Calculated properties

r²SCAN+rVV10 run on bare monoclinic-phase ZrO2 (-111) substrate, surface Zr atom (bonded to 6 O, and to F of the adsorbate; 1.1 Å below the adsorbate-free surface's top heavy atom; one of 3 alike) beside intact adsorbed WF6, areal coverage of 0.75 per square nanometer (remark: at best metastable, as a reacted form is lower) finished: minimum bond distance r_min(Zr–O) = 2.04 Å, distance from Zr to its farthest bonded O neighbor = 2.30 Å, bond length between surface Zr and adsorbate F = 2.30 Å